Calculated properties

CaZnP (calcium zinc phosphide) [C2/m], +3% axial strain in the [010] direction by evGW0@r2SCAN => theoretical direct band gap 1.425 eV
TaNbAs4 (tantalum niobium arsenide) [Cm] by PBEsol => G_Hill 100.9 GPa, Hill Young's modulus EH 244.8 GPa, VRH Poisson's ratio 0.213, longitudinal acoustic velocity (polycrystalline average) 5.552 km s⁻¹, speed of sound (shear waves, polycrystal) 3.352 km s⁻¹, Debye temperature from elastic constants 423.5 K
Cs2CaZn2Se3S [Cm] by PBEsol => mean atomic volume 27.9 Å^3/atom
Fe2AlB2 MAB phase by r2SCAN (remark: without LO-TO splitting) => highest Γ-point phonon frequency 903 cm⁻¹
K2PtSe2 (potassium platinum selenide) [Immm] by PBEsol (remark: without LO-TO splitting) => highest Γ-point phonon frequency 219 cm⁻¹
WMo4C5 [P-6m2] by r2SCAN => mean atomic volume 10.4 Å^3/atom
HfPtAg [I4mm] by r2SCAN => lowest ω_opt(Γ) (< 0 if imaginary) 113.9 cm⁻¹
NaLaVO4 (sodium lanthanum vanadium oxide) [P4/nmm], uniaxially strained by -2.25% along [001], zero transverse strain by HSE06 (remark: not the ground state) => net magnetic moment μ 0.14 Bohr magnetons per atom
MoOBr2I2 [C2/m], ε_biax = +1.5% in the (001) plane, all other strains zero by r2SCAN+rVV10 => average nearest-neighbor distance 2.363 Å, shortest I–X distance (X in the first shell) 2.712 Å, first-shell I bond distance (max.) 2.712 Å
Ag2HPS4 [P1] by PBEsol (remark: without LO-TO splitting) => highest Γ-point phonon frequency 2356 cm⁻¹
intermetallic AgAuSn8 [C222], (100) biaxial strain, ε = +1% by r2SCAN => average DOS within approximately ±0.2 eV of the Fermi level 0.419 states/eV per atom, mean in-plane stress (negative in compression) 0.919 GPa
SrPtO3 (strontium platinum oxide) [Cmcm] by MACE-MPA-0 (machine-learned potential) (remark: without LO-TO splitting) => highest Γ-point phonon frequency 531 cm⁻¹
intermetallic Ti4Co3Cu [Pmmm] by EAM (force field) => G_Hill 30.62 GPa, Hill Young's modulus EH 84.94 GPa, VRH Poisson's ratio 0.387, longitudinal acoustic velocity (polycrystalline average) 5.149 km s⁻¹, speed of sound (shear waves, polycrystal) 2.211 km s⁻¹, Debye temperature from elastic constants 306.4 K
TaGaSeCl4 [C2] by r2SCAN => a-axis length 11.25 Å, b lattice parameter 5.839 Å, c-axis lattice parameter 6.665 Å, density 3.946 g/cm^3, average nearest-neighbor distance 2.403 Å, ∠(a, c) of the conventional cell 115.0 deg
intermetallic SrPd2In [P63/mmc], +1% axial strain in the [11-20] direction by HSE06 => theoretical energy gap 0.00 eV
Mg2SiO4 [P-3m1], +3.6% axial strain in the [11-20] direction by r2SCAN+D4 => mean clamped-ion dielectric constant 2.700, static refractive index n(0) averaged over directions 1.643 [measured: unstrained Mg2SiO4 (forsterite): refractive index 1.67 (at 589 nm, single value for birefringent crystal)]
Li2CaTiO4 (lithium calcium titanium oxide) [I-42m] by sX-LDA => theoretical direct band gap 6.525 eV, hole effective mass mh* harmonically averaged over directions 2.724 m_0
BaYAgSe3 [Cmcm] by PBEsol => Debye temperature from elastic constants 228.3 K
SrGaPO [P3m1] by mBEEF => electron effective mass 0.32 m_0
Hf5TiS6 (hafnium titanium sulfide) [P-62m] by PET-OMAD-S (machine-learned potential) => ΔEf -1.66 eV per atom
MgYInCu [F-43m] by LDA => mean atomic volume 19.6 Å^3/atom
intermetallic ScMoV4 [F-43m] by r2SCAN => density 6.317 g/cm^3, average nearest-neighbor distance 2.660 Å, a-axis length 7.130 Å, average V-site bond length (6 nearest neighbors) 2.521 Å
SrMoF6 [P312], -0.8% biaxial strain in the (11-20) plane by mBJ => net magnetic moment μ 0.25 Bohr magnetons per atom
SrNiGe (strontium nickel germanide) [P4/nmm] by r2SCAN (remark: doubtful) => ħω_p,c 2.518 eV
VZnSe2 (vanadium zinc selenide) [P-4m2] by rVV10 => density 4.955 g/cm^3, average nearest-neighbor distance 2.555 Å, a-axis length 4.146 Å, c-axis lattice parameter 5.346 Å, average Zn-site bond length (8 nearest neighbors) 2.743 Å
Cu6SnWSe4S4 [Imm2], (010) biaxial strain, ε = +0.8% by DD-RSH-CAM => theoretical energy gap 1.83 eV
vacancy-ordered double perovskite Rb2TiCl6 [Fm-3m] by r2SCAN (remark: without LO-TO splitting) => highest Γ-point phonon frequency 329 cm⁻¹
BeHg3Te4 (beryllium mercury telluride) [P-43m] by PET-MAD-S 1.6 (machine-learned potential) => ΔEf -0.26 eV per atom
Al3AsSb2 [P3m1] by LDA => hole effective mass mh* harmonically averaged over directions 0.192 m_0
InGa2Al3As6 (indium gallium aluminum arsenide) [P3m1] by SOGGA => mean atomic volume 23.4 Å^3/atom
La2YAlN [P4/mmm] by HSE06 (remark: doubtful: it includes the strain energy of another functional's geometry) => ΔEf -0.91 eV per atom
PtS2 (platinum sulfide) [P63mc], (0001) biaxial strain, ε = +0.8% by r2SCAN+D3(BJ) => out-of-plane strain ε⊥ for the (0001) orientation -0.983 %